First-principles data

r²SCAN+rVV10 gives one Ir atom on unsupported monolayer h-BN with a di-vacancy defect (at the first-order saddle point of the penetration path) a deformation energy of the sheet of 1.42 eV.
ωB97X-D3(BJ) gives gaseous ScCl2(OiPr) (name: dichloro(isopropoxo)scandium) a Sc-Cl distance (center to ligand) of 2.306 Å, a Sc-O distance of 1.817 Å, a Cl-Sc-Cl angle of 123 degrees, a smallest Cl-Sc-O angle of 118 degrees and a largest Cl-Sc-O angle of 119 degrees.
rev-vdW-DF2//r²SCAN+rVV10 gives the reaction N-H* + HfCl4 → N-HfCl3* + HCl at a full inhibitor layer of benzotriazole (bound by benzotriazole + NH2* → C6H4N3* + NH3; 3.4 per nm²) on amorphous Si3N4 with surface densities of 4.3 NH2 and 4.3 NH per nm² (surface cell area 1.16 nm²) (remark: not checked against measurements; from a constrained structure, not a true saddle; its edge-sharing tetrahedra may be unusually reactive; one patch of a glass that a learned potential made; the slab has a lower form) a transition-state energy (relative to the separated reactants) of 1.50 eV, an activation barrier (from the adsorbed state) of 2.02 eV and a shift of the transition-state energy by the inhibitor (inhibited less uninhibited surface, each at its best site) of 2.57 eV.
RPBE on rescaled rev-vdW-DF2 geometries gives the Si-terminated C54 TiSi2(111) slab with F substituted at one Si site 0.6 Å below the surface (lattice constants ordered a < b < c, fluorine displaced from the site upon relaxation) (remark: the same calculation in rev-vdW-DF2 missed its lab check on pure metals; the clean surface is partly reconstructed) a substitution energy (F taken from gaseous HF minus ½ H2, Si returned to solid Si) of -0.25 eV and a segregation energy (from the like site 4.4 Å deep, negative if this site is favored) of -2.51 eV.
rev-vdW-DF2//r²SCAN+rVV10 predicts that the reaction O-H* + RuCp2 → O-Ru(C5H5)* + CpH (RuCp2 = bis(cyclopentadienyl)ruthenium) at a full inhibitor layer of bis(dimethylamino)dimethylsilane (bound by SiMe2(NMe2)2 + H* → SiC4H12N* + C2H7N; 2.1 per nm²) on amorphous SiO2 with 4.1 OH per nm² (1.45 nm² cell) (remark: not checked against measurements; one patch of a glass that a learned potential made; the separated products may be too high; the slab has a lower form) has a reaction energy (from the separated reactants to the separated products) of 2.31 eV.
transition-state theory on rev-vdW-DF2//r²SCAN+rVV10 gives the reaction [C4H10O3P]H* + MoCl5 → [C4H10O3P]MoCl4* + HCl at a full inhibitor layer of butylphosphonic acid (bound by BuPO3H2 + OH* → PC4H10O3* + H2O; 4.5 per nm²), less one molecule per cell, on hydroxylated monoclinic ZrO2 (-111) surface with a bridging OH density of 4.5 nm⁻² (supercell area 1.33 nm², p_gas = 10 Pa) (remark: not checked against measurements; an unconfirmed saddle; the reference layer relaxed to a lower form; with estimated vibrations) a Arrhenius activation energy of the reaction from the adsorbed state (400 °C) of 0.79 eV, a log10 of the rate constant of the reaction from the adsorbed state in s⁻¹ (400 °C) of 6.1 and a log10 of the reaction probability per collision (400 °C) of -6.8.
harmonic transition-state theory on RPBE//rev-vdW-DF2 predicts that *H2O + *F → *HF + *OH on Ir(111) (remark: the saddle is only one stage's, and another may be higher; DFT didn't follow the whole path) has a log10 of the forward rate constant in s⁻¹ (200 °C, per site at unit coverages) of 11.3, a log10 of the forward rate constant in s⁻¹ (300 °C, per site at unit coverages) of 11.7, a log10 of the forward rate constant in s⁻¹ (400 °C, per site at unit coverages) of 11.9 and a log10 of the backward rate constant in s⁻¹ (300 °C, per site at unit coverages) of 12.7.
ωB97X-D3(BJ) gives gaseous MoCl2Br2 (name: dibromodichloromolybdenum) a Hirshfeld charge on the Mo atom of 0.55 e, a Hirshfeld charge on each Cl atom of -0.15 e, a Hirshfeld charge on each Br atom of -0.12 e, a Hirshfeld spin population on the Mo atom of 1.54, a Hirshfeld spin population on each Cl atom of 0.11 and a Hirshfeld spin population on each Br atom of 0.12.
rev-vdW-DF2 predicts that the band of the Si-H stretch of SiH bonded to three Si (2 modes per cell) at the reacting site after the step SbH3(g) → SbH2* + H* (at two bonded surface atoms (bare Si and bare Si)) on otherwise H-covered Si(110) (1.3 nm² cell) (remark: the product may have lower forms) has a mean length of the stretching bonds of 1.508 Å.
ωB97M-V//ωB97X-D3(BJ) predicts that gaseous MoO2(acac) (name: (acetylacetonato)dioxomolybdenum) (remark: not checked against measurements) has a vertical ionization energy of 7.79 eV, an adiabatic ionization energy of 7.26 eV and a vertical electron affinity of 0.99 eV.
HSE06 on r²SCAN geometries predicts that a Ga atom (bonded to 4 O; 2.95 Å from the defect) at interstitial H (charge +1; as a hydroxyl; nearest metals In at 2.7 Å, In at 2.7 Å, Ga at 2.9 Å, In at 3.6 Å and Ga at 4.0 Å) in amorphous InGaZnO4 of low density (5.53 g/cm³) (remark: such values missed their lab check; a learned potential made the glass) has a quadrupole coupling C_Q of ⁷¹Ga of 16.6 MHz.
CCSD(T)//PBE0-D3(BJ) gives the gas-phase reaction BiH3 → BiH2 + H (remark: not checked against measurements) a bond dissociation enthalpy at 298 K of 246.1 kJ/mol.
rev-vdW-DF2 predicts that Si(OEt)4 adsorbed on bare Mo(110) (adsorbed without dissociation, 0.89/nm²) (remark: partly dissociated, with a bond stretched by over 18%) has a shortest bond from adsorbate Si to surface Mo of 2.58 Å.
HISS predicts that missing O atom near the interface of an Al2O3 film on Si(001) (2.8 Å into the amorphous Al2O3 from interface 1, the upper (001) face of Si against Al2O3, at a site bonded to 3 Al, Fermi level at the VBM of Si, against O2 molecules) (remark: one site in one model; a nearby site is lower; a lower state of another sort isn't counted; a lower structure may be missing; not checked against measurements) has a formation energy (charge +2) of 4.83 eV.
DD-RSH-CAM gives antimony at the selenium position in Zn4SeS3 (space group P-43m, cubic) (alloy with an ordered atomic arrangement) a distance from the Sb atom to its nearest neighbour, Zn (charge -1) of 2.50 Å and a displacement of the Sb atom from the lattice site (charge -1) of 0.01 Å.
ωB97M-V/SMD//B3LYP-D4 gives the aqueous oxidation of the Si-Ge bond of SiH2(GeH3)-GeH3 (a cluster model of SiGe) by H2O2 with H3O⁺ (3 further explicit waters, etchant at 1 mol/L, its parts already together, one-step oxidation) (remark: this method missed its lab check) an electronic energy of the reactant complex relative to the separated reactants of -25.3 kJ/mol, an electronic energy of the transition state relative to the separated reactants (Si-O forms, Ge-O forms, Si-Ge breaks, O-O breaks and 2 H transfers) of 84.2 kJ/mol and an electronic energy of the product complex relative to the separated reactants of -463.7 kJ/mol.